DFT results

Crystal	Case	Method	Remark	Infrared intensity (per cell, field normal to the surface) [km/mol]
amorphous SiO2 with 4.1 OH per nm²	band of the bend of OH bonded to Si (mixed with the Si-O stretch of OH bonded to Si; one mode per cell) at the reacting site after the step O-H* + (O)2Hf(NEtMe)2* → (O)3Hf(NEtMe)* + HNEtMe (earlier: Hf(NEtMe)4 binds at O-H and loses NEtMe as HNEtMe, then the grafted group loses NEtMe as HNEtMe to another O-H), 1.5 nm² cell	GGA-PBEsol	not checked against measurements; one small patch, and a learned potential made the glass; the product may have lower forms	24